Q: What does Slack's formula on r2SCAN's elastic constants give for Sc2GeTe4 (C2/m)?
A: The lattice thermal conductivity estimated with the Slack equation at 300 K is 4.39 W/(m K).

Task: estimate the DFT (r2SCAN) result for Fe4Er3Ge4 (Immm) (remark: 4f moments left out).
Answer: net magnetic moment μ 0.00 μB/atom

Task: estimate the DFT (r2SCAN) result for BeCaSe2 (Fdd2).
Answer: ΔHf -1.47 eV atom⁻¹

Q: What does PBE0, of the electrons alone, at long wavelengths give for n = 2 Ruddlesden–Popper Ti2Sr3O7?
A: The Δn is 0.022 and the refractive index is 2.105.

Q: What does r2SCAN+rVV10, averaged at 300 K give for TlKSiSe3 (C2/m)?
A: The avg. mh* is 1.13 m0.

Q: What does r2SCAN+U give for Bi2CdMnO6 (C2/c) (remark: the magnetic order is undecided)?
A: The maximum atomic magnetic moment μ_max is 2.66 Bohr magnetons, the saturation magnetization is 0.27 T and the magnetic energy difference ΔE = E_other − EFM (lowest-energy other order) is 0.0 meV per magnetic atom.

Q: What does DFT (r2SCAN) give for Pd13Te3 (Fd-3m)?
A: The phonon-limited resistivity at 300 K along the most conductive direction (r2SCAN) is 47.20 μΩ cm.

Task: estimate the DFT (r2SCAN) result for Pd3Te2 (Cmcm).
Answer: ΔHf -0.34 eV atom⁻¹

Q: What does DFT (r2SCAN) give for Ni2BaP3 (Cmcm)?
A: The product λ⟨ω²⟩ of EPC constant and mean square phonon frequency is 186 meV² and the logarithmic average phonon frequency ω_log in r2SCAN, including any spin-orbit correction is 15.2 meV.

Q: What does phonons alone in PBEsol, at 300 K give for InMoZr2 (P4/mmm)?
A: The electron mean free path at 300 K is 5.4 nm.

Task: estimate the r2SCAN+rVV10 result for FeTi4 (I4/m).
Answer: D_calc 5.34 g/cm^3, energy relative to competing phases 45 meV/atom, cohesive energy 4.97 eV atom⁻¹ and density of states at the Fermi level 1.12 per eV per atom

Q: What does DFT (r2SCAN) give for SnNa4Ge2S6 (10-1) (C2)?
A: The E_surf is 0.36 J/m^2.

Q: What does DFT (r2SCAN) give for Al4AuErGe2 (R-3m)?
A: The cell volume per atom is 19.5 Å³/atom.

Task: estimate the r2SCANh result for Al2InN3 (Cmc2_1).
Answer: computed bandgap energy 3.49 eV

Q: What does DFT (r2SCAN) give for Ti2In2O7 (Pnma)?
A: The computed smallest valence-to-conduction band separation at the same k-point is 1.56 eV.

Task: estimate the Boltzmann transport at a constant relaxation time (r2SCAN's bands fitted to HSE06's, with spin-orbit coupling) result for Bi2Pb2O2S3 (C2/m) (temperature: 900, bands: hse06, doping: 19).
Answer: n-type Seebeck coefficient S (10¹⁹ cm⁻³, 900 K, CRTA) -420 uV/K, electron conductivity effective mass at 900 K and a carrier concentration of 10¹⁹ cm⁻³ 0.46 m0, Fermi surface complexity factor at an electron concentration of 10¹⁹ cm⁻³ and 900 K 2.6, n-type PF_max (900 K, τ = 10 fs) 39.1 μW/(cm K²), peak thermoelectric power factor (PF) for electrons along the most favorable axis at 900 K with a constant relaxation time of 10 fs 80.9 μW/(cm K²) and n-type power factor anisotropy at 900 K (best-axis peak over worst-axis value at the same doping) 5.0